First-principles data

According to PET-MAD-S 1.6 (machine-learned potential), PdPtScSn [F-43m] has a formation energy per atom of -0.9 eV atom⁻¹.